Simulation summary

Q: What does r2SCAN give for K4Cu3(HAsO4)2(AsO4)2 [P21/c, no. 14]?
A: The ΔHf is -1.45 eV atom⁻¹.

Q: What does r2SCAN give for Li2CaZrSe4 [P2/m, no. 10]?
A: The ΔHf is -1.69 eV atom⁻¹.

Task: estimate the r2SCAN+rVV10 result for CsRbInBr3 [Cmmm, no. 65].
Answer: ΔHf -1.55 eV atom⁻¹

Task: estimate the r2SCAN result for CaPtAgGa2 [P4/nmm, no. 129].
Answer: ΔHf -0.66 eV atom⁻¹

Q: What does r2SCAN+rVV10 give for SeF [P1, no. 1]?
A: The ΔHf is -1.11 eV atom⁻¹.

Q: What does r2SCAN give for NaZn4AsP2 [R-3m]?
A: The ΔHf is -0.39 eV atom⁻¹.

Task: estimate the r2SCAN+rVV10 result for KAg2Br4 [C2/c, no. 15].
Answer: ΔHf -0.78 eV atom⁻¹

Task: estimate the r2SCAN result for Sc3AlSi2 [Immm, no. 71].
Answer: ΔHf -0.72 eV atom⁻¹